Computed values

1. SrAl2O4 (P6_3), nitrogen atom occupying an oxygen lattice site (site 2 of 4), 1 out of 24: DFT (PBEsol) lattice constant a 8.927 Å, lattice constant c 8.370 Å, mean distance from the doped site to its 2 nearest neighbours 1.848 Å, change in volume per atom 0.683 %
2. VRu2Si (P4/mmm): r2SCAN meta-GGA lattice constant a 4.164 Å, lattice constant c 2.961 Å
3. Mo4InGeC2 (P-6m2), N substituting for C, 1 in 8: r2SCAN meta-GGA lattice constant a 3.142 Å, lattice constant c 13.07 Å, mean distance from the doped site to its 6 nearest neighbours 2.119 Å, change in volume per atom 0.076 %
4. WRu2Ga (P4/mmm): r2SCAN meta-GGA lattice constant a 2.984 Å, lattice constant c 6.315 Å